YAG (Y3Al5O12) (Ia-3d), Y vacancy, in the growth that favours it most
functional: r2SCAN with HSE06 band edges
formation energy (charge +3, Fermi level at VBM): 6.02 eV
formation energy (charge -2, Fermi level at VBM): 9.51 eV
formation energy (charge -3, Fermi level at VBM): 12.24 eV

Sr3Mg2Cu2As4 (P-3m1, #164), V_{Mg} center, under the most favorable growth conditions for the defect
functional: r2SCAN with HSE06 band edges
remark: further charges may be stable
formation energy (charge 0, Fermi level at VBM): 1.12 eV
formation energy (charge -1, Fermi level at VBM): 1.14 eV
formation energy (charge -2, Fermi level at VBM): 1.20 eV

SrSiO3 (P-1), N on O's site, site 2i at 0.44 0.69 0.86, in the growth that favours it most
functional: r2SCAN with HSE06 band edges
formation energy (charge +1, Fermi level at VBM): 1.71 eV
formation energy (charge 0, Fermi level at VBM): 2.05 eV
formation energy (charge -1, Fermi level at VBM): 4.55 eV

monoclinic gallium sesquisulfide (Cc, #9), Sn_{Ga} center, 4a site, fractional coordinates 0, 0.07, 0, growth limit where the defect forms most readily
functional: r2SCAN with HSE06 band edges
formation energy (charge +1, Fermi level at VBM): -0.42 eV
formation energy (charge 0, Fermi level at VBM): 1.33 eV
formation energy (charge -1, Fermi level at VBM): 3.27 eV